DFT results

At the HSE06 level, trigonal HfW4Si3C8 (P3m1) ((0001)-plane biaxial strain: +3%, cell clamped out of plane) shows a D(E) averaged from about 0.4 eV below to about 0.4 eV above E_F of 0.349 states/eV per atom.
At the LDA level, trigonal Mo2STe3 (P3m1) ((0001)-plane biaxial strain: +3%, cell clamped out of plane) shows a strain energy per atom of 23.67 meV/atom and an average in-plane normal stress (+ tensile, − compressive) of 5.290 GPa.
At the PBEsol level, tetragonal BaAgSi6 (P4/mmm) shows a mean atomic volume of 19.1 Å3/atom.
According to r2SCAN, monoclinic H2CdF4 (C2/m) (under an applied pressure of 5 GPa) has a directional harmonic mean hole mass ⟨1/m_h*⟩⁻¹ of 3.005 mₑ.
At the r2SCAN level, tetragonal LaGd2SnO (P4/mmm) (remark: not the ground state) shows a formation energy per atom of -1.59 eV atom⁻¹.
According to LDA, orthorhombic PdPt5Ge3 (Amm2) has a calculated band gap of 0.00 eV.
According to HSE06, trigonal V4Mo3Ru2 (P-3m1) (under an applied pressure of 8 GPa) has a calculated band gap of 0.00 eV.
According to PET-OMat-S (machine-learned potential), Cu2SnTe3 (Imm2) (at 2 GPa) has a bulk modulus B_0 of 55 GPa.